Calculated properties

Crystal & Space group & System & Theory & Remark & Result \\
\hline
InBSb2 & P3m1 & (11-20) surface, 8.1 Å film & BEEF-vdW & - & E_surf 0.10 J m-2 \\
Nb2MoGa2 & P4/mbm & neutral Nb-on-Ga antisite, 30-atom cell, from the pure elements & hybrid DFT (HSE06) & doubtful: it includes the strain energy of another functional's geometry & formation energy E_f 3.42 eV \\
TaVSi2P2 & P4mm & - & DFT-PBEsol & - & average volume per atom 13.9 Å3/atom \\
InGa3As2Sb2 & Pmm2 & neutral Ga vacancy (site 1 of 2), 32-atom cell, from the pure elements & DFT (r2SCAN) & - & formation energy E_f 2.70 eV \\
orthorhombic RuWO5(110) & Amm2 & 4.0 Å film & DFT (r2SCAN) & - & E_surf 1.06 J m-2 \\
D022 VPd3 & I4/mmm & - & hybrid DFT (HSE06) & - & mean density of states in a window of roughly ±0.4 eV centred on E_F 0.404 states/eV per atom; electron spin polarization in an energy window around E_F 13.04 %; maximum local spin moment 1.301 μB \\
HoCsSe2 & R-3m & - & mTASK & - & net magnetic moment μ 1.00 μB/atom \\
tetragonal MgTaRh2 & P4/mmm & W_Ta, 1 in 8 & hybrid DFT (HSE06) & - & ΔE_sub 0.54 eV \\